First-principles data

formula	case	method	remark	final-state contribution to the Al 2p3/2 core-level shift relative to the substrate peak [eV]
AlN(0001) with 3/4 ML of F (1 ML = one per top-layer Al atom)	surface Al atom (bonded to 3 N and F; 1.8 Å below the adsorbate-free surface's top heavy atom; Al-N 1.87 to 1.93 Å, Al-F 1.91 Å) beside intact adsorbed Hf(NMe2)4, surface concentration Γ = 1.00 nm⁻²	r2SCAN ΔSCF on r2SCAN+rVV10 geometries	its lab check passed, but had no case like this; the slab has an unscreened polarization field; partly dissociated, with a bond stretched by over 18%; a bond of the surface opens	0.17